Computed values

Calculations on MgSe in Cmc21 with DFT (PBEsol) yield a unit-cell parameter a of 4.221 Å, a cell parameter along the b axis of 7.308 Å, a lattice constant c of 6.783 Å, a calculated density of 3.279 g/cm3, an average distance from each atom to its closest neighbor of 2.569 Å and an average distance d_avg from Mg to the 4 nearest atoms of 2.571 Å. Experimentally, MgSe (phase not stated) has a density of 4.268 g/cm³.